First-principles data

DFT-r2SCAN run on Cs2AgF4 in Cmce finished: number of electrons in occupied 5p states per Cs atom = 5.9, cesium 5p band centre (filled states only, valence band top at zero) = -6.86 eV, number of electrons in occupied 4d states per Ag atom = 9.3, silver 4d band centre (filled states only, valence band top at zero) = -2.87 eV, number of electrons in occupied 2p states per F atom = 5.7, fluorine 2p band centre (filled states only, valence band top at zero) = -3.09 eV
r2SCAN+rVV10 run on Rb2InI3 in C2/m finished: number of electrons in occupied 4p states per Rb atom = 6.0, rubidium 4p band centre (filled states only, valence band top at zero) = -10.36 eV, number of electrons in occupied 5s states per In atom = 2.0, indium 5s band centre (filled states only, valence band top at zero) = -2.45 eV, number of electrons in occupied 5p states per In atom = 0.9, number of electrons in occupied 5p states per I atom = 5.6
DFT-r2SCAN run on CaPdZnSn2 in I-4m2 finished: number of electrons in occupied 4d states per Pd atom = 9.4, centre of gravity of the occupied Pd 4d states with respect to the Fermi energy = -3.07 eV, number of electrons in occupied 3d states per Zn atom = 10, centre of gravity of the occupied Zn 3d states with respect to the Fermi energy = -7.65 eV, number of electrons in occupied 5s states per Sn atom = 1.5, centre of gravity of the occupied Sn 5s states with respect to the Fermi energy = -7.72 eV
DFT-r2SCAN run on BaAuIn2Ga in I4mm finished: number of electrons in occupied 5p states per Ba atom = 6.0, centre of gravity of the occupied Ba 5p states with respect to the Fermi energy = -13.68 eV, number of electrons in occupied 5d states per Au atom = 9.6, centre of gravity of the occupied Au 5d states with respect to the Fermi energy = -4.81 eV, number of electrons in occupied 5s states per In atom = 1.2, centre of gravity of the occupied In 5s states with respect to the Fermi energy = -5.38 eV
DFT-r2SCAN run on La2Ir4GaGe3 in P-4m2 finished: number of electrons in occupied 5d states per La atom = 2.1, centre of gravity of the occupied La 5d states with respect to the Fermi energy = -2.94 eV, number of electrons in occupied 4f states per La atom = 0.2, centre of gravity of the occupied La 4f states with respect to the Fermi energy = -2.01 eV, number of electrons in occupied 5d states per Ir atom = 8.1, centre of gravity of the occupied Ir 5d states with respect to the Fermi energy = -2.93 eV
DFT-r2SCAN run on Rb2Hf(PO4)2 in P-3 finished: number of electrons in occupied 4p states per Rb atom = 6.0, rubidium 4p band centre (filled states only, valence band top at zero) = -8.56 eV, number of electrons in occupied 5d states per Hf atom = 1.7, hafnium 5d band centre (filled states only, valence band top at zero) = -3.93 eV, number of electrons in occupied 3p states per P atom = 1.0, phosphorus 3p band centre (filled states only, valence band top at zero) = -4.71 eV
DFT-r2SCAN run on BaMg4Si3 in P4/mmm finished: number of electrons in occupied 5p states per Ba atom = 6.0, centre of gravity of the occupied Ba 5p states with respect to the Fermi energy = -13.66 eV, number of electrons in occupied 3p states per Si atom = 4.2, centre of gravity of the occupied Si 3p states with respect to the Fermi energy = -2.39 eV
DFT-r2SCAN run on NbFeIrZn in F-43m finished: number of electrons in occupied 3d states per Zn atom = 9.9, centre of gravity of the occupied Zn 3d states with respect to the Fermi energy = -7.31 eV
DFT-r2SCAN run on Pt15CuZn4 in P4/mmm finished: number of electrons in occupied 5d states per Pt atom = 9.0, centre of gravity of the occupied Pt 5d states with respect to the Fermi energy = -3.39 eV, number of electrons in occupied 3d states per Cu atom = 9.7, centre of gravity of the occupied Cu 3d states with respect to the Fermi energy = -2.45 eV, number of electrons in occupied 3d states per Zn atom = 10, centre of gravity of the occupied Zn 3d states with respect to the Fermi energy = -7.19 eV
DFT-r2SCAN run on Ti8CuBi2 in C2/m finished: number of electrons in occupied 6p states per Bi atom = 3.8, centre of gravity of the occupied Bi 6p states with respect to the Fermi energy = -4.00 eV
r2SCAN+rVV10 run on Ba2Cu2PaSe5 in C2/m finished: number of electrons in occupied 5p states per Ba atom = 6.0, barium 5p band centre (filled states only, valence band top at zero) = -13.66 eV, number of electrons in occupied 3d states per Cu atom = 9.7, copper 3d band centre (filled states only, valence band top at zero) = -2.55 eV, number of electrons in occupied 6d states per Pa atom = 2.6, number of electrons in occupied 5f states per Pa atom = 1.9
DFT-r2SCAN run on MgSnGe2O6 in C2/c finished: number of electrons in occupied 5s states per Sn atom = 1.6, tin 5s band centre (filled states only, valence band top at zero) = -3.70 eV, number of electrons in occupied 5p states per Sn atom = 1.1, tin 5p band centre (filled states only, valence band top at zero) = -3.47 eV, number of electrons in occupied 4s states per Ge atom = 0.5, germanium 4s band centre (filled states only, valence band top at zero) = -8.90 eV